Crystal & Space group & Functional & Remark & Formation enthalpy [eV per atom] \\
\hline
rhombohedral Pb2CGe & R3m & DFT-LDA & - & 1.06 \\
cubic Bi2Pb2O7 & Fd-3m & SCAN & doubtful: it includes the strain energy of another functional's geometry & -1.02 \\
V6PN2 & P312 & DFT (r2SCAN) & doubtful: it includes the strain energy of another functional's geometry & -0.76 \\
SrAu4CTe & R3m & r2SCAN+D4 & doubtful: it includes the strain energy of another functional's geometry & 0.26 \\
monoclinic ZrNbC & P2/m & DFT-LDA & - & -0.57 \\
monoclinic ordered InP0.6Sb0.4 & Cm & MACE-MPA-0 (machine-learned potential) & - & -0.16 \\
tetragonal LiBSiO4 & I-4 & DFT (r2SCAN) & doubtful: it includes the strain energy of another functional's geometry & -2.73 \\
TaV2MoO6 & R3 & DFT (PBE) & - & -2.12 \\